First-principles data

amorphous Ge/Mg-doped In$_{2}$O$_{3}$ (10 cation % Ge and 9 cation % Mg) by r²SCAN+rVV10 (remark: a learned potential made the glass) => volumetric mass density 6.439 g/cm³, tensile modulus 107.658 GPa, ⟨CN_cation⟩ 5.451, bond length averaged over all bonds 2.123 angstrom, formation energy per atom -1.869 eV per atom
amorphous In14Ge11Te75 by r²SCAN+rVV10 (remark: a learned potential made the glass; this method failed its lab check; its conductivities tend to be low) => Allen-Feldman thermal conductivity at room temperature 0.129 W m⁻¹ K⁻¹, thermal diffusivity a (T = 300 K) 0.112 mm²/s
amorphous arsenic-antimony-tellurium (38 at.% As, 23 at.% Sb and 39 at.% Te) by r²SCAN+rVV10 (remark: a learned potential made the glass) => volumetric mass density 5.580 g/cm³, tensile modulus 22.975 GPa, average coordination number Z 2.687, bond length averaged over all bonds 2.712 angstrom, formation energy per atom 0.073 eV per atom
a-Si$_{26.7}$Ba$_{7.6}$La$_{3.8}$O$_{51.9}$N$_{9.9}$ by r²SCAN+rVV10 (remark: a learned potential made the glass) => constant-volume specific heat (harmonic approximation, 500 K) 0.619 kJ/(kg K), constant-volume specific heat (harmonic approximation, 600 K) 0.652 kJ/(kg K)
a-Si$_{35.6}$Ca$_{4.4}$O$_{28.8}$N$_{31.2}$ by r²SCAN+rVV10 (remark: a learned potential made the glass; this method failed its lab check; its conductivities tend to be low) => κ$_{AF}$ at 600 K 1.35 W m⁻¹ K⁻¹
amorphous Sb36Ge19Te28S17 by r²SCAN+rVV10 (remark: a learned potential made the glass) => constant-volume specific heat (harmonic approximation, 100 K) 0.189 kJ/(kg K), constant-volume specific heat (harmonic approximation, 150 K) 0.217 kJ/(kg K), constant-volume specific heat (harmonic approximation, 200 K) 0.231 kJ/(kg K), constant-volume specific heat (harmonic approximation, 250 K) 0.238 kJ/(kg K), constant-volume specific heat (harmonic approximation, 300 K) 0.242 kJ/(kg K), constant-volume specific heat (harmonic approximation, 400 K) 0.246 kJ/(kg K)
a-Si-Y-Ti-O (cation ratio Si:Y:Ti = 64:30:6) by HSE06 (remark: a learned potential made the glass) => computed E$_{gap}$ (incl. tail states) 4.872 eV
a-Hf$_{32.5}$Lu$_{4.9}$O$_{43.2}$N$_{19.4}$ by r²SCAN+rVV10 (remark: a learned potential made the glass) => constant-volume specific heat (harmonic approximation, 100 K) 0.111 kJ/(kg K), constant-volume specific heat (harmonic approximation, 150 K) 0.160 kJ/(kg K), constant-volume specific heat (harmonic approximation, 200 K) 0.199 kJ/(kg K), constant-volume specific heat (harmonic approximation, 250 K) 0.228 kJ/(kg K), constant-volume specific heat (harmonic approximation, 300 K) 0.250 kJ/(kg K), constant-volume specific heat (harmonic approximation, 400 K) 0.278 kJ/(kg K)
a-Si-Mg-Y-O (cation ratio Si:Mg:Y = 70:25:5) by HSE06 (remark: a learned potential made the glass) => computed E$_{gap}$ (incl. tail states) 5.494 eV
a-Al$_{2}$O$_{3}$, V$_\text{O}$ by HSE06 (remark: this method failed its lab check; a learned potential made the glass; often metastable) => site-to-site spread (1σ) of the (0/-1) transition level above the valence band maximum 0.24 eV
amorphous Fe56B24Y20 by r2SCAN (remark: a learned potential made the glass) => constant-volume specific heat (harmonic approximation, 100 K) 0.236 kJ/(kg K), constant-volume specific heat (harmonic approximation, 150 K) 0.316 kJ/(kg K), constant-volume specific heat (harmonic approximation, 200 K) 0.364 kJ/(kg K), constant-volume specific heat (harmonic approximation, 250 K) 0.395 kJ/(kg K), constant-volume specific heat (harmonic approximation, 300 K) 0.416 kJ/(kg K), constant-volume specific heat (harmonic approximation, 400 K) 0.441 kJ/(kg K)
amorphous cobalt-iron-silicon-boron alloy (62 at.% Co, 19 at.% Fe, 5 at.% Si and 14 at.% B) by r2SCAN (remark: a learned potential made the glass) => density d 8.04 g/cm³
a-Al-Sc-Si-O (cation ratio Al:Sc:Si = 54:23:23) by HSE06 (remark: a learned potential made the glass) => computed E$_{gap}$ (incl. tail states) 5.369 eV
a-Si$_{23.8}$Ca$_{18.7}$O$_{39.6}$N$_{17.8}$ by r²SCAN+rVV10 (remark: a learned potential made the glass) => κ$_{min}$ (Cahill-Pohl, 300 K) 1.2 W m⁻¹ K⁻¹, high-temperature limit of the Cahill-Pohl minimum thermal conductivity 1.4 W m⁻¹ K⁻¹, longitudinal acoustic velocity 6.79 km/s, shear-wave velocity V$_{S}$ 3.72 km/s
a-In-Sn-Si-O (cation ratio In:Sn:Si = 49:37:14) by r²SCAN+rVV10 (remark: a learned potential made the glass; this method failed its lab check; its conductivities tend to be low) => κ$_{AF}$ at 600 K 0.804 W m⁻¹ K⁻¹
a-Zr-Bi-Ti-O (cation ratio Zr:Bi:Ti = 51:30:19) by r²SCAN+rVV10 (remark: a learned potential made the glass) => constant-volume specific heat (harmonic approximation, 100 K) 0.162 kJ/(kg K), constant-volume specific heat (harmonic approximation, 150 K) 0.240 kJ/(kg K), constant-volume specific heat (harmonic approximation, 200 K) 0.300 kJ/(kg K), constant-volume specific heat (harmonic approximation, 250 K) 0.343 kJ/(kg K), constant-volume specific heat (harmonic approximation, 300 K) 0.374 kJ/(kg K), constant-volume specific heat (harmonic approximation, 400 K) 0.412 kJ/(kg K)